DFT results

According to r2SCAN+rVV10, the etch step (*Ge)SiBr3 + HCl(g) → *GeH + SiBr3Cl(g) (HCl breaking the last Si-Ge back bond) on H-terminated Ge(111) (one H per surface Ge atom) (1.25 nm² surface cell) has a length of the new germanium–hydrogen bond in the reaction product of 1.54 Å.